Simulation summary

[optB88-vdW//r2SCAN+rVV10] amorphous HfO2 with 6.7 OH per nm², reaction O-H* + HfCl4 → O-HfCl3* + HCl at a full inhibitor layer of 2,2,6,6-tetramethyl-3,5-heptanedione (enol) (bound by Hthd + OH* → C11H19O2* + H2O; 1.7 per nm²), less one molecule per cell,, 1.19 nm² cell (remark: not checked against measurements; an unconfirmed saddle; one patch of a glass that a learned potential made): transition-state level, with the zero of energy at the separated reactants = -1.92 eV, reaction barrier from the adsorbed state = 0.57 eV, ΔE‡ shift of the TS level by the inhibitor (inhibited − uninhibited, best site on each) = -0.43 eV